DFT results

1. otherwise clean Si(001)-2×1, strained by +1.5% in its plane, reaction SiH2* → SiH* + H* (decomposition of an adsorbed fragment; the group's H moves to a surface Si atom that is bonded to its site) bridging neighbouring atoms of two dimers in one row (Si and Si), 2.44 nm² cell: rev-vdW-DF2//r2SCAN+rVV10 (remark: r2SCAN+rVV10 missed its lab check on barriers; a bare dimer is flat rather than buckled in some state; a state with two lone dangling bonds may have a lower, spin-polarized form; its electronic state is in doubt; on this stretched face a flat dimer may be lower) activation energy 0.76 eV, activation energy for the back reaction 0.62 eV
2. α-cristobalite SiO2(101) with single silanols (one OH per surface Si) at 4.9 per nm², reaction O-Hf(NEtMe)3* + H2O2 → O-Hf(NEtMe)2(OOH)* + HNEtMe (co-reactant's ligand exchange; following O-H* + Hf(NEtMe)4 → O-Hf(NEtMe)3* + HNEtMe; the grafted Hf is bonded to one O and one OH of the surface), surface supercell of 1.63 nm²: rev-vdW-DF2//r2SCAN+rVV10 (remark: r2SCAN+rVV10 missed its lab check on barriers; a barrierless path may exist) E_a (relative to the adsorbed state) 0.16 eV, apparent activation energy (TS relative to the separated reactants) -0.59 eV, activation energy of the reverse reaction starting from the adsorbed products 0.60 eV, maximum uphill energy along the full pathway through desorption, from any state to any later one 0.62 eV